Calculated properties

Task: estimate the DFT-PBEsol result for AlCo4Ti3 (space group Fmmm, orthorhombic).
Answer: total magnetic moment per atom 0.31 Bohr magnetons per atom

Q: What does DFT-HSE06 give for Cd7Se3Te4 (space group P1)?
A: The calculated largest eigenvalue gap in the neighborhood of the Fermi level is 1.314 eV and the calculated HOMO-LUMO gap is 1.314 eV.

Task: estimate the DFT-r2SCAN result for the (100) surface of SrRh2Ga2 (space group I4/mmm) (8.6 Å film).
Answer: WF 3.65 eV

Q: What does DFT-r2SCAN give for a neutral Sr antisite on the In site (Sr_In) (5-fold site) in Ga4In7Sr3 (space group P-1, triclinic) (supercell size: 28 atoms)?
A: The electronic density of states near the Fermi level (within about 0.4 eV) is 0.343 states/eV per atom.